DFT results

tetragonal Pt$_{3}$CuAl$_{2}$ (P4/mmm), silver substitutional on copper ($\mathrm{Ag_{Cu}}$), 1 in 4 / r2SCAN meta-GGA / substitutional energy 0.4 eV